Computed values

CaRh4Sb12 (space group Im-3, no. 204) by r2SCAN meta-GGA → optical dielectric constant (real part, 633 nm) 18, imaginary part of the relative permittivity at 633 nm 28
Sc6CoBi2 (space group P-62m, no. 189) by r2SCAN meta-GGA → optical dielectric constant (real part, 633 nm) 4.1, imaginary part of the relative permittivity at 633 nm 16
Rh2Ir2Pt (space group P-3m1, no. 164) by r2SCAN meta-GGA → optical dielectric constant (real part, 633 nm) -26, imaginary part of the relative permittivity at 633 nm 35
Pd15Zn4Bi (space group P4/mmm) by r2SCAN meta-GGA → optical dielectric constant (real part, 633 nm) -7.1, imaginary part of the relative permittivity at 633 nm 23
Zr3Ni2Cu4 (space group P-62m, no. 189) by r2SCAN meta-GGA → optical dielectric constant (real part, 633 nm) 2.9, imaginary part of the relative permittivity at 633 nm 19
LaMo2B6 (space group Immm, no. 71) by r2SCAN meta-GGA → optical dielectric constant (real part, 633 nm) -4.0, imaginary part of the relative permittivity at 633 nm 16
Mg4Cu3 (space group I4/mmm, no. 139) by r2SCAN meta-GGA → optical dielectric constant (real part, 633 nm) -20, imaginary part of the relative permittivity at 633 nm 17
MnP-type PtGe (space group Pnma) by r2SCAN meta-GGA → optical dielectric constant (real part, 633 nm) 7.7, imaginary part of the relative permittivity at 633 nm 18
Ta5Ga2Si (space group I4/mcm, no. 140) by r2SCAN meta-GGA → optical dielectric constant (real part, 633 nm) 3.0, imaginary part of the relative permittivity at 633 nm 19
PuB4 (space group P4/mbm, no. 127) by r2SCAN meta-GGA → optical dielectric constant (real part, 633 nm) 3.5, imaginary part of the relative permittivity at 633 nm 20
W2MoB (space group Cmcm, no. 63) by r2SCAN meta-GGA → optical dielectric constant (real part, 633 nm) 4.4, imaginary part of the relative permittivity at 633 nm 29
CaAu2Ge2 (space group I4/mmm, no. 139) by r2SCAN meta-GGA → optical dielectric constant (real part, 633 nm) 4.7, imaginary part of the relative permittivity at 633 nm 9.4
Sc4RuAu3 (space group P4/mmm, no. 123) by r2SCAN meta-GGA → optical dielectric constant (real part, 633 nm) -0.80, imaginary part of the relative permittivity at 633 nm 9.6
Sr2Mg3Zn4Al (space group P-4m2, no. 115) by r2SCAN meta-GGA → optical dielectric constant (real part, 633 nm) -10, imaginary part of the relative permittivity at 633 nm 12
ScPt2Zn2Ga2 (space group R-3m, no. 166) by r2SCAN meta-GGA → optical dielectric constant (real part, 633 nm) -0.44, imaginary part of the relative permittivity at 633 nm 17
HfNbAg (space group P4/nmm, no. 129) by r2SCAN meta-GGA → optical dielectric constant (real part, 633 nm) 6.2, imaginary part of the relative permittivity at 633 nm 23